Simulation summary

crystal, symmetry, method, result
Ti₂GeSi, Amm2, DFT-r2SCAN, imaginary part of the interband dielectric function at 0.5 eV 67; imaginary part of the interband dielectric function at 0.75 eV 50; imaginary part of the interband dielectric function at 1 eV 35; imaginary part of the interband dielectric function at 1.25 eV 26; imaginary part of the interband dielectric function at 1.5 eV 23; imaginary part of the interband dielectric function at 2 eV 18
CrCo2Zn2, I4/mmm, DFT-r2SCAN, imaginary part of the interband dielectric function at 3 eV 24; imaginary part of the interband dielectric function at 5 eV 8.4
Pa₅Zr, C2/m, DFT-r2SCAN, imaginary part of the interband dielectric function at 3 eV 19; imaginary part of the interband dielectric function at 5 eV 10
LaMgIn2, Fm-3m, DFT-r2SCAN, imaginary part of the interband dielectric function at 0.5 eV 110; imaginary part of the interband dielectric function at 0.75 eV 41; imaginary part of the interband dielectric function at 1 eV 24; imaginary part of the interband dielectric function at 1.25 eV 23; imaginary part of the interband dielectric function at 1.5 eV 25; imaginary part of the interband dielectric function at 2 eV 17
SrGa₃Sn, Imm2, DFT-r2SCAN, imaginary part of the interband dielectric function at 3 eV 20; imaginary part of the interband dielectric function at 5 eV 4.9
TaMo₆, C2/m, DFT-r2SCAN, imaginary part of the interband dielectric function at 3 eV 24; imaginary part of the interband dielectric function at 5 eV 20
U₂Al₃C₄, P6₃/mmc, DFT-r2SCAN, imaginary part of the interband dielectric function at 0.5 eV 7.3; imaginary part of the interband dielectric function at 0.75 eV 12; imaginary part of the interband dielectric function at 1 eV 13; imaginary part of the interband dielectric function at 1.25 eV 24; imaginary part of the interband dielectric function at 1.5 eV 8.8; imaginary part of the interband dielectric function at 2 eV 10
Rh₃Pt₅, P4/mmm, DFT-r2SCAN, imaginary part of the interband dielectric function at 3 eV 13; imaginary part of the interband dielectric function at 5 eV 4.4
Ni₃Sn₂Se₂, R3̄m, DFT-r2SCAN, imaginary part of the interband dielectric function at 3 eV 17; imaginary part of the interband dielectric function at 5 eV 12
Sc3TiN4, Cmmm, DFT-r2SCAN, imaginary part of the interband dielectric function at 3 eV 5.0; imaginary part of the interband dielectric function at 5 eV 6.9
Y₂ScPd₃, P3̄m1, DFT-r2SCAN, imaginary part of the interband dielectric function at 0.5 eV 14; imaginary part of the interband dielectric function at 0.75 eV 5.5; imaginary part of the interband dielectric function at 1 eV 7.1; imaginary part of the interband dielectric function at 1.25 eV 14; imaginary part of the interband dielectric function at 1.5 eV 13; imaginary part of the interband dielectric function at 2 eV 7.2
NdGa₂, P6/mmm, DFT-r2SCAN, imaginary part of the interband dielectric function at 0.5 eV 8.2; imaginary part of the interband dielectric function at 0.75 eV 7.4; imaginary part of the interband dielectric function at 1 eV 11; imaginary part of the interband dielectric function at 1.25 eV 14; imaginary part of the interband dielectric function at 1.5 eV 21; imaginary part of the interband dielectric function at 2 eV 9.8
BaCu₂P₄, Fddd, DFT-r2SCAN, imaginary part of the interband dielectric function at 3 eV 13; imaginary part of the interband dielectric function at 5 eV 8.8
MgRuRhSb, F4̄3m, DFT-r2SCAN, imaginary part of the interband dielectric function at 0.5 eV 18; imaginary part of the interband dielectric function at 0.75 eV 29; imaginary part of the interband dielectric function at 1 eV 26; imaginary part of the interband dielectric function at 1.25 eV 21; imaginary part of the interband dielectric function at 1.5 eV 20; imaginary part of the interband dielectric function at 2 eV 21
V₆CoGa, Pm3̄, DFT-r2SCAN, imaginary part of the interband dielectric function at 0.5 eV 88; imaginary part of the interband dielectric function at 0.75 eV 62; imaginary part of the interband dielectric function at 1 eV 77; imaginary part of the interband dielectric function at 1.25 eV 64; imaginary part of the interband dielectric function at 1.5 eV 46; imaginary part of the interband dielectric function at 2 eV 32
VNi₉Zn₂, P4/mmm, DFT-r2SCAN, imaginary part of the interband dielectric function at 3 eV 13; imaginary part of the interband dielectric function at 5 eV 5.8
Ba₄Rh₂AgZn, P6̄m2, r²SCAN+rVV10, imaginary part of the interband dielectric function at 3 eV 6.7; imaginary part of the interband dielectric function at 5 eV 2.3
Dy3Ru2Ge3, Cmcm, DFT-r2SCAN, imaginary part of the interband dielectric function at 0.5 eV 18; imaginary part of the interband dielectric function at 0.75 eV 27; imaginary part of the interband dielectric function at 1 eV 32; imaginary part of the interband dielectric function at 1.25 eV 26; imaginary part of the interband dielectric function at 1.5 eV 22; imaginary part of the interband dielectric function at 2 eV 14
YPd₂Pt, P4/mmm, DFT-r2SCAN, imaginary part of the interband dielectric function at 0.5 eV 6.7; imaginary part of the interband dielectric function at 0.75 eV 5.6; imaginary part of the interband dielectric function at 1 eV 6.3; imaginary part of the interband dielectric function at 1.25 eV 6.8; imaginary part of the interband dielectric function at 1.5 eV 12; imaginary part of the interband dielectric function at 2 eV 20
BaMgAu₂Sn, I4̄m2, DFT-r2SCAN, imaginary part of the interband dielectric function at 3 eV 11; imaginary part of the interband dielectric function at 5 eV 5.2
LaRuIr₂Al₄, R3̄m, DFT-r2SCAN, imaginary part of the interband dielectric function at 3 eV 12; imaginary part of the interband dielectric function at 5 eV 7.0
Y₂InN, P6₃/mmc, DFT-r2SCAN, imaginary part of the interband dielectric function at 3 eV 6.0; imaginary part of the interband dielectric function at 5 eV 6.0
Ta₂Te₃, C2/m, r²SCAN+rVV10, imaginary part of the interband dielectric function at 0.5 eV 11; imaginary part of the interband dielectric function at 0.75 eV 12; imaginary part of the interband dielectric function at 1 eV 11; imaginary part of the interband dielectric function at 1.25 eV 15; imaginary part of the interband dielectric function at 1.5 eV 13; imaginary part of the interband dielectric function at 2 eV 13
Ti6MoZn5, Cmmm, DFT-r2SCAN, imaginary part of the interband dielectric function at 3 eV 18; imaginary part of the interband dielectric function at 5 eV 7.2
Ta₃WTe₂S₆, Imm2, r²SCAN+rVV10, imaginary part of the interband dielectric function at 0.5 eV 13; imaginary part of the interband dielectric function at 0.75 eV 8.6; imaginary part of the interband dielectric function at 1 eV 9.1; imaginary part of the interband dielectric function at 1.25 eV 7.5; imaginary part of the interband dielectric function at 1.5 eV 3.2; imaginary part of the interband dielectric function at 2 eV 3.5
La₃Zn₃Sn₂, Cmcm, DFT-r2SCAN, imaginary part of the interband dielectric function at 0.5 eV 43; imaginary part of the interband dielectric function at 0.75 eV 26; imaginary part of the interband dielectric function at 1 eV 21; imaginary part of the interband dielectric function at 1.25 eV 23; imaginary part of the interband dielectric function at 1.5 eV 21; imaginary part of the interband dielectric function at 2 eV 16
CoRhIr, P3m1, DFT-r2SCAN, imaginary part of the interband dielectric function at 3 eV 17; imaginary part of the interband dielectric function at 5 eV 5.4
Sc3Rh2Al, P4/mmm, DFT-r2SCAN, imaginary part of the interband dielectric function at 0.5 eV 37; imaginary part of the interband dielectric function at 0.75 eV 29; imaginary part of the interband dielectric function at 1 eV 28; imaginary part of the interband dielectric function at 1.25 eV 29; imaginary part of the interband dielectric function at 1.5 eV 23; imaginary part of the interband dielectric function at 2 eV 16
NiPd₂Se₄, C2/m, DFT-r2SCAN, imaginary part of the interband dielectric function at 3 eV 7.6; imaginary part of the interband dielectric function at 5 eV 4.0
Ca₂GaGe₂, P4/mbm, DFT-r2SCAN, imaginary part of the interband dielectric function at 3 eV 13; imaginary part of the interband dielectric function at 5 eV 5.6
Sc₆CuAg₅, Immm, DFT-r2SCAN, imaginary part of the interband dielectric function at 0.5 eV 71; imaginary part of the interband dielectric function at 0.75 eV 19; imaginary part of the interband dielectric function at 1 eV 7.8; imaginary part of the interband dielectric function at 1.25 eV 7.9; imaginary part of the interband dielectric function at 1.5 eV 7.0; imaginary part of the interband dielectric function at 2 eV 6.1
LiPdPb, P63/mmc, DFT-r2SCAN, imaginary part of the interband dielectric function at 3 eV 6.8; imaginary part of the interband dielectric function at 5 eV 5.6